First-principles data

Task: estimate the r²SCAN+rVV10 result for initially clean monoclinic HfO2(-111) with 0.8 HF per nm² adsorbed (in-plane supercell area: 1.31 nm2) (remark: a rebuilt layer, which a real surface needn't reach).
Answer: shift of the vacuum level from the unmodified surface (against the potential deep in the slab) -0.15 eV

Task: estimate the RPBE//r²SCAN+rVV10 result for Si(100)-(2×1), with one H on each dimer atom, after replacing 0.8 H per nm² by I (1.18 nm² cell) (remark: r2SCAN+rVV10 missed its lab check on level shifts).
Answer: shift of the vacuum level from the unmodified surface (against the potential deep in the slab) 0.18 eV

Q: What does HSE06//r²SCAN+rVV10 give for restructured pre-fluorinated w-ZnO(10-10) carrying F, after O-to-F exchange of 2.2 O nm⁻² at 2 F per O removed (in-plane supercell area: 1.34 nm2) (remark: a rebuilt layer, which a real surface needn't reach)?
A: The shift of the vacuum level from the unmodified surface (against the potential deep in the slab) is 0.14 eV.

Q: What does r²SCAN+rVV10 give for OH-terminated a-SiO2 with 4.1 HCl/nm² adsorbed (rearranged structure) (in-plane supercell area: 1.45 nm2) (remark: a rebuilt layer, which a real surface needn't reach; one patch of a glass that a learned potential made)?
A: The shift of the vacuum level from the unmodified surface (against the potential deep in the slab) is 0.54 eV.

Task: estimate the rev-vdW-DF2//r²SCAN+rVV10 result for anatase TiO2(101) after O-to-Br exchange of 3.4 O atoms/nm² (2 Br per O removed), starting from the clean surface (in-plane supercell area: 1.16 nm2).
Answer: shift of the vacuum level from the unmodified surface (against the potential deep in the slab) 0.90 eV

Task: estimate the rev-vdW-DF2//r²SCAN+rVV10 result for the (10-10) face of beta-Si3N4, initially unpassivated, after 3.0 N per square nanometer are each substituted with 3 F (in-plane supercell area: 1.32 nm2) (remark: a rebuilt layer, which a real surface needn't reach).
Answer: shift of the vacuum level from the unmodified surface (against the potential deep in the slab) 0.75 eV

Q: What does RPBE//r²SCAN+rVV10 give for OH-covered bixbyite-type In2O3(111) with 3.4 nm⁻² bridge-bonded OH, after one-for-one Cl-for-OH exchange of 1.1 OH nm⁻² (in-plane supercell area: 1.78 nm2)?
A: The shift of the vacuum level from the unmodified surface (against the potential deep in the slab) is 0.69 eV.

Q: What does HSE06//r²SCAN+rVV10 give for AlN(10-10) + 4.3 Cl/nm² (adsorbed on the bare surface) (in-plane supercell area: 0.93 nm2) (remark: a rebuilt layer, which a real surface needn't reach)?
A: The shift of the vacuum level from the unmodified surface (against the potential deep in the slab) is 1.75 eV.